First-principles data

PET-OMat-S (machine-learned potential) predicts that NiPt5Si3 in Amm2 has a volume of 14.4 Å^3/atom.
DFT-PBEsol gives Ta_{Mo} in a sheet of MoO3 (25% Ta substitution) (remark: doubtful) an IP of 8.37 eV.
DFT-PBE predicts that a neutral Mg vacancy (site 2 of 2) in Mg2GeSiN4 in P21 (32-atom cell) has a M_tot per cell of 2.001 μ_B and a maximum local spin moment of 0.269 μ_B.
GFN1-xTB (tight binding) predicts that Al2Ga2InPAs4 in Cm has a volume of 23.0 Å^3/atom.
DFT-r2SCAN gives a (010)-oriented surface of Zn2Hg2CdTe5 in Imm2 (8.9 Å thick film) an average distance from each atom to its closest neighbor of 2.696 Å, a film thickness t from the outermost nuclear positions of 7.604 Å and a shortest interatomic distance of 2.595 Å.
MACE-MPA-0 (machine-learned potential) predicts that Hf2Ti3C2N3 in Cm has a formation enthalpy of -1.48 eV per atom.
DFT (LDA) gives a (111) thin film of Ru (~13 Å thick, outermost Ru replaced by Ni) an average DOS within approximately ±0.2 eV of the Fermi level of 1.471 states/eV per atom.
DFT-HSE06 gives SnPbSSe in R3m (remark: doubtful: the step to a band edge, which was taken from another method's bands, may not hold here) a calculated band gap of 0.00 eV.
DFT-r2SCAN gives Al3Ga5N8 in P3m1 a unit-cell parameter a of 3.154 Å and a unit cell dimension c of 20.45 Å.
PET-OMat-S (machine-learned potential) gives neutral Ge_{C} (site 3 of 4) in Sn2Si3C4Ge in Cm (30-atom cell, μi = μi(pure element)) an E_f of 0.06 eV.
PBE0@PBE gives a free-standing 2D crystal of Pt2HfS6 an IP of 7.19 eV.
TPSS gives Al7Mg in R-3m a calculated band gap of 0.00 eV.
DFT-PBEsol predicts that the (001) surface of Li4RhH4 in I4/m (8.1 Å film) has a surface energy γ of 0.71 J/m2.
DFT-PBEsol gives neutral Hf_{Zr} (site 1 of 2) in Zr3HfO8 in I-42m (24-atom cell, μi = μi(pure element)) (remark: doubtful) an E_f of -0.29 eV.
DFT-PBE predicts that WGeSi in I4mm has a lowest q = 0 optical phonon frequency ν_opt (minus sign if imaginary) of 176.6 cm⁻¹.
PET-MAD-S 1.6+D3(BJ) (machine-learned potential) predicts that Sn2GeN4 in P21/m has a volume of 15.1 Å^3/atom.
EAM (force field) gives a (110)-oriented surface of PdCo2Fe in P4mm (3.7 Å thick film) a surface energy γ of 1.88 J/m2.
DFT-r2SCAN predicts that the (110) surface of rock-salt LiCl in Fm-3m (7.2 Å film) has a CBM depth below vacuum of 1.25 eV.
DFT-PBEsol gives a (111)-oriented surface of fluorite-type CoSi2 (15.3 Å thick film) an average distance from each atom to its closest neighbor of 2.295 Å, a film thickness t from the outermost nuclear positions of 13.66 Å and a shortest interatomic distance of 2.276 Å.
AM05 gives the (001) surface of monoclinic HfO2 in P21/c (7.8 Å film) an IP of 7.03 eV.
DFT-PBEsol predicts that InAl3N4 in Pm-3m (remark: doubtful: it includes the strain energy of another functional's geometry) has an alloy formation enthalpy from the Fm-3m parent compounds AlN and InN of 251.8 meV atom⁻¹.
DFT-HSE06 gives a (100)-oriented surface of In2TeS in Pmn21 (4.2 Å thick film) (remark: doubtful) a calculated band gap of 1.59 eV.
optB88-vdW gives a free-standing 2D crystal of GaInSeTe in Cm (2-layer) an IP of 5.34 eV.
DFT-PBE gives a (001)-oriented surface of TiGeSi in C2/c (6.5 Å thick film) an average DOS within approximately ±0.2 eV of the Fermi level of 0.995 states/eV per atom.